Computed values

Formula	Space group	Theory	Maximum site-projected spin moment [μ_B]
FeZrBr6	C2/m	LDA	3.470